Calculated properties

crystal & case & method & remark & ⁷¹Ga C_Q [MHz] \\
\hline
amorphous InGaZnO4 of low density (5.53 g/cm³) & Ga atom (bonded to 4 O; 3.97 Å from the defect) at interstitial H (charge -1; as H on metal; nearest metals Zn at 1.7 Å, Zn at 1.7 Å, Ga at 3.3 Å, Zn at 3.5 Å and In at 3.7 Å) & LAK on r2SCAN geometries & such values missed their lab check; a learned potential made the glass; usually not the lowest form at this charge & -15.1 \\